DFT results

r²SCAN run on CaBiS2Cl (C2/m) finished: energy of formation = -1.51 eV/atom
HSE06 run on Sr4MnRe3Si4 (I-42m) (remark: not the ground state) finished: energy of formation = -0.26 eV/atom
r²SCAN+SOC run on SrRuGe3 (I4mm) finished: energy of formation = -0.42 eV/atom
PBEsol run on Au5Cu3Ni (Fmm2) finished: energy of formation = -0.01 eV/atom
r²SCAN run on Sr4Al2InPbBi8 (Pmm2) finished: energy of formation = -0.40 eV/atom
rVV10 run on Al2B5N5As2 (R3m) finished: energy of formation = -0.41 eV/atom
PET-MAD-S 1.6 (machine-learned potential) run on Nb5W4Al (P4/mmm) finished: energy of formation = -0.06 eV/atom
r²SCAN+rVV10 run on Hf6C3N2O (C2/m) finished: energy of formation = -1.76 eV/atom
HSE06 run on AuAlSe2 (I-42d) finished: energy of formation = -0.61 eV/atom
PET-MAD-S 1.6 (machine-learned potential) run on CaSc2Pd2 (P4/mbm) finished: energy of formation = -0.65 eV/atom
HSE06 run on Ta3Nb2Au (P4/mmm) (remark: doubtful: it includes the strain energy of another functional's geometry) finished: energy of formation = -0.04 eV/atom
r²SCAN+rVV10 run on Rb3CrF6 (Fm-3m) finished: energy of formation = -3.14 eV/atom
r²SCAN run on KNaLiRhH6 (F-43m) finished: energy of formation = -0.41 eV/atom
PBEsol run on Ti8Si2CN3 (Cm) finished: energy of formation = -1.32 eV/atom
r²SCAN run on TaPt2Ni (Pmmn) finished: energy of formation = -0.70 eV/atom
HSE06 run on Ba2CaMg3 (P4/mmm) finished: energy of formation = -0.06 eV/atom
r²SCAN run on RaSrCdSb2 (Cmc21) finished: energy of formation = -1.04 eV/atom
HSE06 run on MnPt2Sn4 (R-3m) (remark: doubtful: it includes the strain energy of another functional's geometry) finished: energy of formation = -0.49 eV/atom
TPSS run on HfO2 (Pbcn) (remark: doubtful: it includes the strain energy of another functional's geometry) finished: energy of formation = -3.58 eV/atom; vs expt.: HfO2 (monoclinic, P21/c): formation enthalpy -1140 kJ/mol, or -3.93 eV/atom (298 K)
PET-OMat-S (machine-learned potential) run on Sn2Se3 (P-3m1), sheet, 1 layer (remark: doubtful: it includes the strain energy of another functional's geometry) finished: energy of formation = -0.37 eV/atom
r²SCAN+D3(BJ) run on ordered ZnSn0.5Si0.5As2 (I-42m) finished: energy of formation = -0.24 eV/atom
BEEF-vdW run on Ca2LaFe3O9 (P-3m1) finished: energy of formation = -2.17 eV/atom
PBEsol run on LaScO3 (P-6m2) finished: energy of formation = -3.27 eV/atom
LAK run on LaYNb2O8 (I-4) (remark: doubtful: it includes the strain energy of another functional's geometry) finished: energy of formation = -3.58 eV/atom